First-principles data

Calculations on a La_Zr-W_Hf pair in HfZrO4 (hafnium zirconate) in #7 (polar orthorhombic phase, Hf and Zr in alternate (001) planes, charge -2, spin 3/2, about C1 symmetry, nucleus: La with 8 O at 2.21 to 2.83 Å, part of the defect, 3.65 Å from the atom with the most spin) with DD-PBE0 on HSE06 geometries (remark: hardly checked against measurements for such a metal; the isotropic part lacks core polarization) yield an isotropic part of the ¹³⁹La hyperfine tensor of -0.38 MHz and a lanthanum-139 axial hyperfine parameter b (with A∥ = a + 2b) of -0.25 MHz.

Calculations on the third transition state in the aqueous cleavage of the Si-Ge bond of Si(OH)F2-GeH3 (a cluster model of SiGe) by OH⁻ (3 further explicit waters, etchant at 1 mol/L, associative path; at this point: H transfer) with ωB97M-V/SMD//B3LYP-D4 yield an IAO charge on the central Si atom of 2.02 e and a charge of the departing Ge atom in the intrinsic atomic orbital basis of -0.14 e.

With transition-state theory with Eckart tunneling on PBE0-D3(BJ)//ωB97X-D3(BJ), we obtain for the gas-phase reaction Nb(N(CH3)2)5 + CH3OH → Nb(N(CH3)2)4(CH3O) + HN(CH3)2 (remark: the same calculation in ωB97M-V missed its lab check on rates; overstated, as the saddle lies below the reactants) a log10 of the high-pressure-limit rate constant (cm³ molecule⁻¹ s⁻¹) at 100 °C of -15.4, a log10 of the high-pressure-limit rate constant (cm³ molecule⁻¹ s⁻¹) at 200 °C of -15.4, a log10 of the high-pressure-limit rate constant (cm³ molecule⁻¹ s⁻¹) at 300 °C of -15.4 and a log10 of the high-pressure-limit rate constant (cm³ molecule⁻¹ s⁻¹) at 400 °C of -15.3.

With ωB97M-V/SMD//B3LYP-D4, we obtain for the first intermediate in the aqueous cleavage of the Si-Si bond of Si(OH)-Si at a corner of a ten-atom cage cut from silicon and capped with H, as on a (111) face (a cluster model of silicon) by F⁻ with NH4⁺ (3 further explicit waters, etchant at 1 mol/L, its parts already together, associative path; at this point: adduct) a WBI of the Si–Si bond to the leaving group of 0.74, an IAO charge on the central Si atom of 0.82 e, a charge of the departing Si atom in the intrinsic atomic orbital basis of 0.02 e and a Wiberg bond index of the newly formed Si–F bond of 0.35.

Calculations on a loss peak (mostly the B-O stretch of O bonded to B and Si) in the infrared difference spectrum (after less before, reacting groups only, field normal to the surface, 20 cm-1 line width) of the step B-O-H* + HfCl4 → B-O-HfCl3* + HCl (earlier: BCl3 binds at O-H and loses Cl as HCl, then H2O replaces the grafted group's Cl with OH, releasing HCl (twice)) on α-cristobalite SiO2(101) with 4.9 single silanols per nm² (1.6 nm² cell) with r2SCAN+rVV10 (remark: such values missed their lab check in r2SCAN+rVV10; the product may have lower forms) yield a harm. freq. of 1428 cm-1.

With HSE06 on r2SCAN geometries, we obtain for an O atom (bonded to 1 In, 1 Ga and 1 Zn; 2.87 Å from the defect) at interstitial H (charge -1; as H on metal; nearest metals Ga at 1.7 Å, Ga at 1.8 Å, Ga at 2.7 Å, Ga at 2.9 Å and Zn at 3.2 Å) in amorphous phase of In-Ga-Zn-O with 1:4:1 cation stoichiometry (remark: such values missed their lab check; a learned potential made the glass; usually not the lowest form at this charge) a ¹⁷O NMR quadrupolar coupling parameter C_Q of 5.31 MHz.

Calculations on the reaction NiCp(NO)* → Ni(cyclo[CCHCHCHCH])(NO)* + H* on Ni/Si-terminated NiSi(111) precovered with 2.6 Si per nm² (slab area 1.16 × 10⁻¹⁴ cm² per cell) with RPBE//rev-vdW-DF2 (remark: an adsorbed state may be short-lived) yield an activation energy from the adsorbed reactant of 1.30 eV.

With HSE06, we obtain for a Sr_La-V_O pair in A-type lanthanum(III) oxide (charge 0, spin 1/2, on the O site with 6 La at a mean 2.73 Å, about Cs symmetry, nucleus: Sr with 6 O at 2.38 to 2.87 Å, part of the defect, 5.65 Å from the atom with the most spin) a f-orbital spin population in the atom's PAW sphere of 0.001 electrons.

Calculations on wurtzite AlN co-doped with Ca (16.7% of cation sites) and Hf (16.7% of cation sites) ((0001) thin film, in-plane biaxial strain +2%, one Al32Ca8Hf8N48 quasirandom supercell, homogeneous ferroelectric switching along the path through the planar h-BN-like configuration) with LDA (remark: the same calculation in r2SCAN+rVV10 missed its lab check; real films switch at far lower fields) yield an E_c,int from the path's maximum slope, forward direction of 17.5 MV/cm and an intrinsic coercive field from the maximum slope of the switching path, backward of 17.3 MV/cm.

With rev-vdW-DF2, we obtain for Hacac adsorbed on Al/Cu-terminated θ-CuAl2(101) (Hacac: acetylacetone (enol)) (remark: this method missed its lab check) an adsorption energy (negative values indicate binding) of -1.22 eV and a reaction energy to form it from the gases CH4, H2O and H2 of 4.08 eV.

Calculations on P on Ga's site in zinc-blende GaP in F-43m (charge -1, spin 1/2, about C3v symmetry, nucleus: P with 3 P at 2.29 to 2.30 Å, part of the defect and with the most spin) with HSE06 (remark: the isotropic part lacks core polarization) yield a ³¹P A-tensor principal component of least magnitude of 1895 MHz, an intermediate-magnitude principal value of the ³¹P hyperfine tensor of 1895 MHz and a ³¹P A-tensor principal component of greatest magnitude of 2196 MHz.

Calculations on initially bare VN(100), after replacing 3.0 N per nm² by 3 Cl each (periodic surface cell, 0.67 nm² in area) with r2SCAN+rVV10 (remark: a rebuilt layer, which a real surface needn't reach; its electronic state is in doubt) yield a n_bb,broken per simulation cell of 3.

Calculations on the recoil ejection of F from the surface of clean Mo(110) + 3.6 F/nm² (outermost surface F, 3-fold coordinated to Mo, one run after a 5.69 eV kick straight out along the normal, lateral cell area 0.84 nm², 0 K) with r2SCAN molecular dynamics (remark: the fragment may still share charge with the slab where its flight was stopped) yield a F height change z(7.26 fs) − z(0) of 0.54 Å, a F height change z(15.44 fs) − z(0) of 1.07 Å, a F height change z(23.42 fs) − z(0) of 1.51 Å, a F height change z(34.85 fs) − z(0) of 2.04 Å, a F height change z(48.52 fs) − z(0) of 2.57 Å and a F height change z(61.16 fs) − z(0) of 3.02 Å.

Calculations on the reaction O-H* + SiMe3(NHSiMe3) → O-SiMe3* + SiMe3(NH2) (first ligand exchange) on amorphous InGaZnO4 with 6.9 OH per nm² (1.16 nm² cell) with HSE06-D3(BJ)//r2SCAN+rVV10 (remark: not checked against measurements; one patch of a glass that a learned potential made) yield a reactant adsorption energy (negative if bound) of -1.48 eV, a ΔE_rxn (separated reactants → separated products) of -0.78 eV, a ΔE_rxn (separated reactants → separated products, best site found) of -0.91 eV, a relative energy of the adsorbed product state before desorption (separated reactants = 0) of -1.99 eV and an energy change on desorption of the product molecule (adsorbed → gas) of 1.21 eV.

Calculations on a surface Hf atom (bonded to 4 O, and to 5 C of the adsorbate; 0.7 Å below the adsorbate-free surface's top heavy atom) beside intact adsorbed Ru(EtCp)2 on bare monoclinic HfO2(001) (coverage 0.95 per nm²) with r2SCAN+rVV10 (remark: the surface is metastable, as it has a lower form; partly dissociated, with a bond stretched by over 18%; a bond of the surface opens) yield a smallest bonded Hf–O distance of 1.93 Å, a d_max(Hf–O) of 2.23 Å, a distance from Hf to the nearest C atom of the adsorbate of 2.47 Å and a length of the longest hafnium–carbon bond to the adsorbed species of 2.78 Å.

With harmonic transition-state theory on rev-vdW-DF2, we obtain for the reaction Rh(EtCp)(CO)2* → Rh(cyclo[C(CHCH3)CHCHCHCH])(CO)2* + H* on Rh(111) precovered with 10.2 O per nm² (slab area 1.57 × 10⁻¹⁴ cm² per cell) (remark: this method missed its lab check on clean surfaces' barriers; the barrier may be far too high, as the path may not begin at the reactant's lowest pose; may be too fast, as any rise to the separated fragments isn't counted) a lg(k_fwd/s⁻¹) at 200 °C of -0.6, a lg(k_fwd/s⁻¹) at 300 °C of 1.8, a lg(k_fwd/s⁻¹) at 400 °C of 3.5 and a base-10 logarithm of the reaction probability per incident gas molecule at 300 °C, if not blocked by the layer of 0.0.